crystal; symmetry; functional; minimum Mg–Sn interatomic distance [Å]; minimum Mg–In interatomic distance [Å]
Mg6InSn5; No. 71; r2SCAN meta-GGA; 3.14; 3.18